First-principles data

interstitial B at the (011) twin boundary in MnP-type NiSi, most stable interstitial site, one solute atom per 0.66 nm²
functional: DFT-r2SCAN
remark: not checked against measurements
segregation energy referenced to an interstitial site in bulk NiSi (negative values favor segregation): -0.50 eV

interstitial H at the coincidence interface of Pnma NiSi(010) with Ta-terminated WC-type TaN(0001), energetically preferred interstitial site, solute coverage of one atom per 1.42 nm², surface unit cells matched 5:19, relative rotation 7.4°, 3.5% and -3% strain on TaN
functional: DFT-r2SCAN
remark: not checked against measurements; an idealized interface, with no sites tried inside the TaN
segregation energy referenced to an interstitial site in bulk NiSi (negative values favor segregation): -1.28 eV